r2SCAN gives Cr3Ga [Pm-3n] a density of electronic states g(E) within roughly 0.2 eV on either side of the Fermi level of 0.677 states/eV per atom. PW91 predicts that PdNi3 [Cmmm] (-0.5% uniaxial strain along [001]) has a density of electronic states g(E) within roughly 0.2 eV on either side of the Fermi level of 1.651 states/eV per atom, a spin polarization P close to the Fermi level of -79.67 % and a maximum spin magnetic moment on a single atom of 0.771 μB. AM05+SOC gives B2 TiPt (under 9 GPa pressure) a density of electronic states g(E) within roughly 0.2 eV on either side of the Fermi level of 1.320 states/eV per atom and a mean Fermi velocity ⟨v$_F$⟩ of 3.924 10⁵ m/s. PBE predicts that TiVO4 [I-4m2] has a density of electronic states g(E) within roughly 0.2 eV on either side of the Fermi level of 0.547 states/eV per atom, a spin polarization P close to the Fermi level of 95.33 % and a maximum spin magnetic moment on a single atom of 0.792 μB. PBEsol predicts that Zr$_2$Ti$_2$CN$_3$ [No. 166] (+0.75% biaxial strain parallel to (0001)) has a density of electronic states g(E) within roughly 0.2 eV on either side of the Fermi level of 0.334 states/eV per atom, an elastic strain energy of 1.773 meV per atom and an average in-plane stress (tensile positive) of 3.643 GPa. LDA gives FeCo [No. 166] a density of electronic states g(E) within roughly 0.2 eV on either side of the Fermi level of 1.181 states/eV per atom, a mean Fermi velocity ⟨v$_F$⟩ of 2.770 10⁵ m/s, a spin polarization P close to the Fermi level of -64.05 % and a maximum spin magnetic moment on a single atom of 2.495 μB. In experiments on FeCo (Pm-3m), the ordered moment is 2.8 μB (for Fe, ordered alloy, approximate, neutron diffraction and magnetization). PBEsol predicts that CoCu$_3$ [No. 47] has a density of electronic states g(E) within roughly 0.2 eV on either side of the Fermi level of 0.847 states/eV per atom, a mean Fermi velocity ⟨v$_F$⟩ of 3.057 10⁵ m/s, a spin polarization P close to the Fermi level of -62.57 % and a maximum spin magnetic moment on a single atom of 1.448 μB. LDA gives TiSTe [P-3m1] a density of electronic states g(E) within roughly 0.2 eV on either side of the Fermi level of 0.627 states/eV per atom. LDA gives CrTiCN [No. 160] a density of electronic states g(E) within roughly 0.2 eV on either side of the Fermi level of 0.761 states/eV per atom, a mean Fermi velocity ⟨v$_F$⟩ of 2.055 10⁵ m/s, a spin polarization P close to the Fermi level of 40.22 % and a maximum spin magnetic moment on a single atom of 0.764 μB. PBE predicts that CeCu2Ge2 (cerium copper germanide) [I4/mmm, No. 139] (+2.25% biaxial strain in the (001) plane, other dimensions held) (remark: doubtful) has a density of electronic states g(E) within roughly 0.2 eV on either side of the Fermi level of 1.377 states/eV per atom and a spin polarization P close to the Fermi level of 73.12 %. PBEsol predicts that TaW$_6$ [No. 69] (+2% biaxial strain parallel to (010)) has a density of electronic states g(E) within roughly 0.2 eV on either side of the Fermi level of 0.398 states/eV per atom. LDA predicts that Ga2BC2 [I4/mmm] has a density of electronic states g(E) within roughly 0.2 eV on either side of the Fermi level of 0.146 states/eV per atom. PBE predicts that Pt$_2$Ni$_2$GeSi$_3$ [No. 6] (-2% biaxial strain parallel to (010)) has a density of electronic states g(E) within roughly 0.2 eV on either side of the Fermi level of 0.324 states/eV per atom, an elastic strain energy of 7.310 meV per atom and an average in-plane stress (tensile positive) of -4.218 GPa. WC predicts that Zr$_3$Nb$_2$C$_5$ [No. 139] (lattice parameters set to Ta$_3$Nb$_2$C$_5$ values) has a density of electronic states g(E) within roughly 0.2 eV on either side of the Fermi level of 0.285 states/eV per atom. PBEsol gives Lu$_2$RhCoC$_2$ [No. 47] (-1.5% biaxial strain parallel to (100)) a density of electronic states g(E) within roughly 0.2 eV on either side of the Fermi level of 0.502 states/eV per atom, an elastic strain energy of 8.437 meV per atom and an average in-plane stress (tensile positive) of -6.442 GPa. optB88-vdW predicts that a nanosheet of vanadium diselenide (remark: doubtful) has a density of electronic states g(E) within roughly 0.2 eV on either side of the Fermi level of 0.680 states/eV per atom, a spin polarization P close to the Fermi level of -14.18 % and a maximum spin magnetic moment on a single atom of 0.357 μB.